Calculated properties

Crystal & Case & Functional & Remark & Result \\
\hline
bare W(110) & reaction WOCl4 → WOCl3* + Cl* at a full inhibitor layer of butanethiol (bound by BuSH → C4H9S* + ½ H2; 6.1 per nm²), 1.48 nm² cell, gas at 10 Pa & transition-state theory on optB88-vdW//r²SCAN+rVV10 & not checked against measurements; from a constrained structure, not a true saddle; the inhibitors move aside, over an unknown barrier; the top may be a constrained point on the way into the layer; the top of the way in, as none of the reaction's own was located; with estimated vibrations & base-10 logarithm of the reverse rate coefficient in s⁻¹ at 400 °C -5.8; log10 of the reactive sticking coefficient at 400 °C -25.5 \\
clean (110) facet of Mo & reaction [C5H7O2]* + MoF6 → F* + [C5H7O2]MoF5* at a full inhibitor layer of acetylacetone (enol) (bound by Hacac → C5H7O2* + ½ H2; 3.3 per nm²), 1.54 nm² cell & rev-vdW-DF2//r²SCAN+rVV10 & not checked against measurements & apparent barrier (transition state vs. separated reactants) 1.55 eV; reaction energy to the adsorbed products, relative to the separated reactants -0.47 eV \\
clean TiN(100) & reaction RuO4 → RuO3* + O* at a full inhibitor layer of 2,2,6,6-tetramethyl-3,5-heptanedione (enol) (bound by Hthd → C11H19O2* + ½ H2; 1.7 per nm²), less one molecule per cell,, 1.78 nm² cell & r²SCAN+rVV10 & not checked against measurements; its electronic state is in doubt; other bonds change too & reaction energy to the adsorbed products, relative to the separated reactants -9.04 eV \\
H-terminated Si(110) (one H per top-layer Si atom) & bis(cyclopentadienyl)ruthenium adsorbed, 1.25 nm² cell, gas at 10 Pa & transition-state theory on rev-vdW-DF2//r²SCAN+rVV10 & not checked against measurements & log10 θ$_{mol}$,eq (fractional, non-reactive) at 250 °C -9.0 \\
amorphous WO3 with 4.1 OH per nm² (a model of tungsten's native oxide), carrying the product of MoO2(acac)2 → MoO2(acac)* + acac* & reaction MoO2(acac)* + H2 → MoHO2* + Hacac, 1.46 nm² cell, gas at 10 Pa & transition-state theory on ωB97M-V//r²SCAN+rVV10 & not checked against measurements; a structure isn't fully relaxed; one patch of a glass that a learned potential made; the precursor's own reaction is doubtful & log10 of the net rate per site in s⁻¹ at 150 °C, for this reaction in the absence of competing ones -12.8; log10 of the net rate per site in s⁻¹ at 250 °C, for this reaction in the absence of competing ones -9.9; log10 of the net rate per site in s⁻¹ at 350 °C, for this reaction in the absence of competing ones -7.9; log10 of the net rate per site in s⁻¹ at 450 °C, for this reaction in the absence of competing ones -6.4 \\
amorphous MoO3 with 4.1 OH per nm² (a model of molybdenum's native oxide) & reaction Ru(tmm)(CO)3 → Ru(tmm)(CO)2* + CO (Ru(tmm)(CO)3 = tricarbonyl(trimethylenemethane)ruthenium) at a full inhibitor layer of pyridine (bound by pyridine → C5H4N* + H*; 2.0 per nm²), less one molecule per cell,, 1.46 nm² cell & r²SCAN+rVV10 & not checked against measurements; from a constrained structure, not a true saddle; one patch of a glass that a learned potential made & apparent barrier (transition state vs. separated reactants) 1.05 eV; E$_{a}$ from the adsorbed state 1.85 eV; shift of the transition-state energy by the inhibitor, inhibited less uninhibited surface, each at its best site 0.26 eV \\
dehydrated surface of amorphous SiO$_{2}$ bearing strained, exposed Si centers and 1.4 free OH groups per square nanometer & bis(ethylcyclopentadienyl)ruthenium adsorbed on a full inhibitor layer of aniline (bound by aniline → C6H6N* + H*; 1.4 per nm²), less one molecule per cell,, 1.45 nm² cell & optB88-vdW//r²SCAN+rVV10 & not checked against measurements; crowded by its periodic images; one patch of a glass that a learned potential made; the slab has a lower form & energy change on adsorption of the intact molecule (negative if bound) -1.39 eV \\
amorphous Si3N4 with 4.3 NH2 and 4.3 NH per nm² & reaction C8H18O3P* + H2 → OctPO3H2 + H* at a full inhibitor layer of octylphosphonic acid (bound by OctPO3H2 + NH2* → PC8H18O3* + NH3; 4.3 per nm²), 1.16 nm² cell & r²SCAN+rVV10 & its edge-sharing tetrahedra may be unusually reactive; one patch of a glass that a learned potential made; the slab has a lower form & length of the new H-Si bond in the product 1.48 angstrom \\
clean (0001) facet of Ru & tricarbonyl(trimethylenemethane)ruthenium adsorbed on a full inhibitor layer of 1,3-diisopropylimidazol-2-ylidene (bound by IiPr → C9H15N2* + ½ H2; 1.9 per nm²), less one molecule per cell,, 1.57 nm² cell & r²SCAN+rVV10 & not checked against measurements & energy change on adsorption of the intact molecule (negative if bound) -3.98 eV \\
clean (111) facet of Cu & reaction HfCl4 → HfCl3* + Cl* at a full inhibitor layer of benzoic acid (bound by PhCOOH → C7H5O2* + ½ H2; 5.4 per nm²), less one molecule per cell,, 1.48 nm² cell, gas at 10 Pa & transition-state theory on optB88-vdW//r²SCAN+rVV10 & not checked against measurements; from a constrained structure, not a true saddle; the inhibitors move aside, over an unknown barrier; the top may be a constrained point on the way into the layer; with estimated vibrations & log10[k(250 °C)/s⁻¹] for the adsorbed precursor state reacting -0.2 \\
a-Al$_{2}$O$_{3}$ with a surface OH coverage of 7.2 per nm² & reaction O-H* + Si(nPr)Cl3 → O-Si(nPr)Cl2* + HCl (Si(nPr)Cl3 = trichloro(propyl)silane), 1.11 nm² cell, gas at 10 Pa & transition-state theory on HSE06-D3(BJ)//r²SCAN+rVV10 & r2SCAN+rVV10 missed its lab check on sticking probabilities; a lower path may exist; an adduct forms first, over the path's highest saddle; one patch of a glass that a learned potential made; other bonds change too; the slab has a lower form & log10 of the reactive sticking coefficient at 250 °C -0.9 \\
a-Ta$_{2}$O$_{5}$ (4.7 OH nm⁻²) bearing O-Ru(cymene)(chd·H)* from O-H* + Ru(cymene)(chd) → O-Ru(cymene)(chd·H)* & reaction Ru(cymene)(chd·H)* + H2 → RuH(cymene)(chd·H)* + H* (with that H on an atom that held the fragment), 1.27 nm² cell, gas at 10 Pa & transition-state theory on rev-vdW-DF2//r²SCAN+rVV10 & not checked against measurements; a lower path may exist; one patch of a glass that a learned potential made; the slab has a lower form; with estimated vibrations & log10[k(250 °C)/s⁻¹] for the adsorbed precursor state reacting 2.2 \\
a-HfO$_{2}$ with a surface OH coverage of 6.7 per nm² & reaction Hf(NMe2)4 → HfC8H24N4(H)* (in which the surface's O-H bond parts, with what it took from the surface in brackets; Hf(NMe2)4 = tetrakis(dimethylamido)hafnium) at a full inhibitor layer of p-toluidine (bound by toluidine + OH* → C7H8N* + H2O; 4.2 per nm²), less one molecule per cell,, 1.19 nm² cell & r²SCAN+rVV10 & one patch of a glass that a learned potential made & reacting N-H distance at the transition state 1.40 angstrom; reacting O-H distance at the transition state 1.16 angstrom \\
hydroxylated (0001) surface of wurtzite ZnO with 5.6 bridging OH groups per nm² & reaction Mo(CO)6 → Mo(CO)5* + CO, 1.08 nm² cell & HSE06-D3(BJ)//r²SCAN+rVV10 & not checked against measurements; the polar slab has an unscreened field & reaction energy to the adsorbed products, relative to the separated reactants -0.58 eV; ΔE, separated reactants → separated products -0.34 eV; byproduct desorption energy, E$_{des}$ 0.24 eV \\
GaN(0001) with 3/4 ML OH and 1/4 ML H$_{2}$O on the top-layer Ga atoms & reaction MoF6 → MoF5* + F*, 1.05 nm² cell & rev-vdW-DF2//r²SCAN+rVV10 & r2SCAN+rVV10 missed its lab check on barriers; other bonds change too; the polar slab has an unscreened field; the saddle may be that of another motion; the slab has a lower form & apparent barrier (transition state vs. separated reactants) -0.13 eV \\
OH-terminated disordered RuO$_{2}$ layer on Ru(0001) at 3.8 OH/nm², modelling native ruthenium oxide & H2O adsorbed on a full inhibitor layer of acetic acid (bound by AcOH + OH* → C2H3O2* + H2O; 3.8 per nm²), 1.57 nm² cell & transition-state theory on optB88-vdW//r²SCAN+rVV10 & r2SCAN+rVV10 missed its lab check on layers' densities and losses; its electronic state is in doubt; one patch of a glass that a learned potential made & Arrhenius E$_{des}$ for intact molecular desorption at 250 °C 1.07 eV; log10[k$_{des}$,mol (s⁻¹)] at 150 °C 4.5; log10[k$_{des}$,mol (s⁻¹)] at 250 °C 6.9; log10[k$_{des}$,mol (s⁻¹)] at 350 °C 8.6; log10[k$_{des}$,mol (s⁻¹)] at 450 °C 9.8 \\
bare cubic TaN(100), distorted & reaction [C2H5O]* + Hf(NMe2)4 → NMe2* + [C2H5O]Hf(NMe2)3 (Hf(NMe2)4 = tetrakis(dimethylamido)hafnium) at a full inhibitor layer of ethanol (bound by EtOH → C2H5O* + ½ H2; 7.8 per nm²), 1.54 nm² cell, gas at 10 Pa & transition-state theory on optB88-vdW//r²SCAN+rVV10 & not checked against measurements; a structure isn't fully relaxed; a surface atom is drawn up, over an unknown barrier; from a constrained structure, not a true saddle; its electronic state is in doubt; the final products' energy is unknown; the ideal slab's distortion is peculiar to this cell; with estimated vibrations & log10 of the net rate per site in s⁻¹ at 150 °C, for this reaction in the absence of competing ones -50.1; log10 of the net rate per site in s⁻¹ at 250 °C, for this reaction in the absence of competing ones -42.2; log10 of the net rate per site in s⁻¹ at 350 °C, for this reaction in the absence of competing ones -36.8 \\